Calculated properties

Pt(PF3)4 adsorbed on α-cristobalite SiO2(101) with 4.9 single silanols per nm², coverage 0.61 per nm², intact | r2SCAN+rVV10 | Bader net charge on the adsorbed molecule or its fragments: -0.02 e | adsorbate-induced shift of the vacuum level: 0.01 eV
CH$_{2}$CCHCHCHCHCHCH adsorbate on the aluminum-terminated (001) face of θ-CuAl$_{2}$ | rev-vdW-DF2 | net adsorbate charge (Bader partitioning of the electron density): -4.10 e | change in work function due to adsorption of one adsorbate per 1.46 nm²: -0.02 eV | harmonic ν$_{max}$ of the adsorbate: 3018 cm⁻¹
O2 adsorbed on 4H-SiC(0001), with one H on each top Si atom, coverage 1.02 per nm², intact | r2SCAN+rVV10 (remark: at best metastable, as a reacted form is lower in r2SCAN+rVV10) | Bader net charge on the adsorbed molecule or its fragments: -0.01 e | adsorbate-induced shift of the vacuum level: -0.01 eV | absolute net spin population of the adsorbate from Hirshfeld analysis: 2.00 Bohr magnetons
SiF$_{4}$ precursor or reactant on an unpassivated monoclinic HfO$_{2}$($\bar{1}$11) surface, intact molecule, surface coverage 0.76 nm^-2 | r2SCAN+rVV10 (remark: at best metastable, as a reacted form is lower in r2SCAN+rVV10) | Bader net charge on the adsorbed molecule or its fragments: -0.04 e | adsorbate-induced shift of the vacuum level: 0.61 eV
SiH$_{2}$Cl adsorbed on CoSi(100) exposing both Co and Si atoms | rev-vdW-DF2 | net adsorbate charge (Bader partitioning of the electron density): -0.08 e | change in work function due to adsorption of one adsorbate per 1.17 nm²: 0.02 eV | harmonic ν$_{max}$ of the adsorbate: 2148 cm⁻¹
ring-C5 adsorbed on Mo(110), ring-C5: a ring of bare carbon atoms | rev-vdW-DF2 | net adsorbate charge (Bader partitioning of the electron density): -2.47 e | change in work function due to adsorption of one adsorbate per 1.12 nm²: 0.25 eV | harmonic ν$_{max}$ of the adsorbate: 941 cm⁻¹
SiMe3(OH) adsorbed on bare Ru(0001), intact molecule, surface coverage 0.99 nm^-2 | r2SCAN+rVV10 | Bader net charge on the adsorbed molecule or its fragments: 0.00 e | work function shift upon adsorption: -1.16 eV
ring-C6 adsorbed on Ru/Si-terminated CsCl-type RuSi(110), ring-C6: a ring of bare carbon atoms | rev-vdW-DF2 (remark: the surface itself rearranges) | net adsorbate charge (Bader partitioning of the electron density): -3.38 e | change in work function due to adsorption of one adsorbate per 0.97 nm²: -0.35 eV | harmonic ν$_{max}$ of the adsorbate: 1223 cm⁻¹
PF$_{2}$ on Rh(111) | rev-vdW-DF2 | net adsorbate charge (Bader partitioning of the electron density): 0.08 e | change in work function due to adsorption of one adsorbate per 1.01 nm²: 0.19 eV | harmonic ν$_{max}$ of the adsorbate: 801 cm⁻¹
Pt(PF$_{3}$)$_{4}$(ads) on clean Cu(111), intact molecule, surface coverage 1.14 nm^-2 | r2SCAN+rVV10 (remark: at best metastable, as a reacted form is lower in r2SCAN+rVV10) | Bader net charge on the adsorbed molecule or its fragments: -0.71 e | work function shift upon adsorption: -0.23 eV
phosphorus adatom on the (111) surface of iridium | rev-vdW-DF2 | net adsorbate charge (Bader partitioning of the electron density): 0.22 e | change in work function due to adsorption of one adsorbate per 1.03 nm²: -0.10 eV | harmonic ν$_{max}$ of the adsorbate: 372 cm⁻¹
pyrrole adsorbed on bare CoSi2(111), ending in a Si-Co-Si trilayer, coverage 0.91 per nm², intact | r2SCAN+rVV10 | Bader net charge on the adsorbed molecule or its fragments: 0.07 e | work function shift upon adsorption: -1.16 eV
H2S adsorbed on bare Si(111), with adatoms and rest atoms (2×2), coverage 0.65 per nm², intact | r2SCAN+rVV10 (remark: at best metastable, as a reacted form is lower in r2SCAN+rVV10) | Bader net charge on the adsorbed molecule or its fragments: 0.01 e | adsorbate-induced shift of the vacuum level: -0.04 eV
CH3CH2CH2 adsorbed on Ni(111) | rev-vdW-DF2 | net adsorbate charge (Bader partitioning of the electron density): -0.24 e | change in work function due to adsorption of one adsorbate per 0.85 nm²: -0.87 eV | harmonic ν$_{max}$ of the adsorbate: 3015 cm⁻¹
OH(ads) on bare cubic-phase TaN(100), distorted, intact molecule, surface coverage 0.65 nm^-2 | r2SCAN+rVV10 (remark: the thin slab distorts; the surface is metastable, as it has a lower form) | Bader net charge on the adsorbed molecule or its fragments: -0.62 e | work function shift upon adsorption: 0.06 eV | absolute net spin population of the adsorbate from Hirshfeld analysis: 0.00 Bohr magnetons
CHCHCHCCH bound to the silicon-terminated (10$\bar{1}$1) face of hexagonal-phase MoSi$_{2}$ | rev-vdW-DF2 | net adsorbate charge (Bader partitioning of the electron density): -2.98 e | change in work function due to adsorption of one adsorbate per 1.07 nm²: -0.71 eV | harmonic ν$_{max}$ of the adsorbate: 3054 cm⁻¹
H$_{2}$ adsorbed on the Cl-precovered (7.5 nm⁻²), Al/Ni-terminated NiAl(110) surface, A = 0.94 nm² | rev-vdW-DF2 | net adsorbate charge (Bader partitioning of the electron density): -0.05 e | adsorbate-induced work function change: -0.10 eV | harmonic ν$_{max}$ of the adsorbate: 2603 cm⁻¹
cyclic fragment cyclo[C(CH$_{2}$CH$_{3}$)CH$_{2}$CH$_{2}$CH$_{2}$CH$_{2}$] on the Si-terminated IrSi(011) slab (cell axes b < a < c) | rev-vdW-DF2 | net adsorbate charge (Bader partitioning of the electron density): -0.58 e | change in work function due to adsorption of one adsorbate per 1.57 nm²: -0.32 eV | harmonic ν$_{max}$ of the adsorbate: 3008 cm⁻¹
CH$_{2}$N adsorbed on the Si-terminated NbSi$_{2}$(10$\bar{1}$2) surface | rev-vdW-DF2 (remark: the surface itself rearranges) | net adsorbate charge (Bader partitioning of the electron density): -1.34 e | change in work function due to adsorption of one adsorbate per 1.53 nm²: -0.22 eV | harmonic ν$_{max}$ of the adsorbate: 3050 cm⁻¹
acetic acid adsorbed on a free monolayer of WS2, intact molecule, surface coverage 0.72 nm^-2 | r2SCAN+rVV10 | Bader net charge on the adsorbed molecule or its fragments: -0.01 e | adsorbate-induced shift of the vacuum level: -0.11 eV
CHNH2 adsorbed on Mo/N-terminated β-Mo2N(001) | rev-vdW-DF2 | net adsorbate charge (Bader partitioning of the electron density): -0.65 e | change in work function due to adsorption of one adsorbate per 1.08 nm²: -0.43 eV | harmonic ν$_{max}$ of the adsorbate: 3334 cm⁻¹
SiHMe3 adsorbed on bare β-Ga2O3(010), intact molecule, surface coverage 0.73 nm^-2 | r2SCAN+rVV10 (remark: the surface is metastable, as it has a lower form; at best metastable, as a reacted form is lower in r2SCAN+rVV10) | Bader net charge on the adsorbed molecule or its fragments: 0.15 e | adsorbate-induced shift of the vacuum level: -0.93 eV
MeOH adsorbed on fluorinated rutile TiO2(110), with 5.2 terminal F and 5.2 bridging F per nm², intact molecule, surface coverage 0.87 nm^-2 | r2SCAN+rVV10 (remark: the surface is metastable, as it has a lower form) | Bader net charge on the adsorbed molecule or its fragments: 0.16 e | adsorbate-induced shift of the vacuum level: -0.89 eV
atomic C adsorbed on Si/Ti-terminated C54-TiSi2(131) (axes a < b < c) | rev-vdW-DF2 (remark: the surface itself rearranges) | net adsorbate charge (Bader partitioning of the electron density): -2.23 e | change in work function due to adsorption of one adsorbate per 1.11 nm²: 0.02 eV | harmonic ν$_{max}$ of the adsorbate: 880 cm⁻¹